Simulation summary

At the HSE06 level, Bi$_{7}$O$_{8}$(SO$_{4}$)$_{3}$ in P1, #1 shows a calculated E$_{g}$ (direct) of 1.90 eV.